polar o-HfO2 (011) (bulk Pmn2_1, free-standing slab, 2 cation layers), 3.4 × 5.1 × 3.8 Å cell setting, bare surfaces identified by the as-cleaved polarization direction; one-shot HSE06 on r2SCAN+rVV10 orbitals and geometries (remark: not checked against measurements; the film left that phase as it relaxed, and what it became depends on the search; the k-mesh can miss a band edge); ionization potential of the positively poled surface 7.53 eV; IP on the negative side of the polarization 7.53 eV; depth of the conduction band minimum below the vacuum level of the positive polar face 1.95 eV; electron affinity of the negative polar surface 1.95 eV; computed bandgap (counting any surface states) 5.59 eV
t-ZrO2 (110) slab in vacuum (P42/nmc, 6 cation layers), Miller indices referred to a 3.6 × 3.6 × 5.2 Å cell, 1 H2O adsorbed per 26 Å² surface cell on each side; r2SCAN+rVV10 (remark: the same calculation in HSE06 missed its lab check; it may have no barrier to the lower form; sensitive to the arrangement of H; only metastable; the k-mesh can miss a band edge); ionization energy from the bulk VBM at the surface with the higher vacuum level 7.20 eV; ionisation energy from the bulk band edge (face with the lower vacuum level) 7.11 eV
a free-standing (101) film of 5 cation layers cut from tetragonal (P42/nmc) Hf0.5Zr0.5O2, indexed on a 3.6 × 3.6 × 5.2 Å cell, Hf and Zr in alternate planes, with 3 NH3 taken up on each face per 45 Å² cell; one-shot HSE06 on r2SCAN+rVV10 orbitals and geometries (remark: this method missed its lab check; it may have no barrier to the lower form; some molecules are loosely bound and turn easily; sensitive to the arrangement of H; only metastable; the k-mesh can miss a band edge); ionization energy from the bulk VBM at the surface with the higher vacuum level 6.70 eV; ionisation energy from the bulk band edge (face with the lower vacuum level) 6.34 eV